PET-MAD-S 1.6 (machine-learned potential) run on WTaS2Se2 in P3m1, neutral missing selenium atom (VSe) (next to 3 Ta), pure-element reservoirs, 24-atom supercell (remark: doubtful: it includes the strain energy of another functional's geometry) finished: formation energy = 2.8 eV
hybrid DFT (HSE06) run on IrK2Br6 in C2/m finished: magnetic moment = 0.1 μB/atom
DFT (r2SCAN) run on MnMoP2 in P63/mmc, (11-20) surface, 6.4 Å film (remark: doubtful: the cell isn't fully relaxed) finished: magnetic moment = 0.8 μB/atom
DFT (r2SCAN) run on Co3ZrSc2(110) surface in P4/mmm, 8.8-Å-thick slab finished: work function = 4.1 eV
DFT-PBEsol run on CuInTlCl2Br2 in Cmcm finished: density of states within about 0.4 eV of the Fermi level = 0.427 states/eV per atom
DFT (r2SCAN) run on Mg4Pt2Ag in R-3m, neutral Ag vacancy, 28-atom cell finished: mean outward shift of the defect site's first shell of neighbours = -0.037 Å, largest shift of a host atom = 0.117 Å
r2SCAN+D3(BJ) run on NiSeS in R-3m finished: density of states within about 0.2 eV of the Fermi level = 0.439 states/eV per atom
DFT (LDA) run on SnHfS2Te2 in P-3m1, neutral missing sulfur atom (VS), simulation box of 24 atoms finished: density of states within about 0.4 eV of the Fermi level = 0.242 states/eV per atom